First-principles data

Q: What does HSE06 ΔSCF on r2SCAN geometries give for the chlorine-niobium pair (Cl_S–Nb_Mo) in 2H-MoS2 (2H polytype, at the measured lattice, charge 0, atom: Mo with 5 S at 2.39 to 2.40 Å and 1 Cl at 2.47 Å, 2.5 Å from the defect) (remark: such values missed their lab check, which had only other elements)?
A: The Mo 3d core-level shift relative to the perfect crystal is 0.10 eV.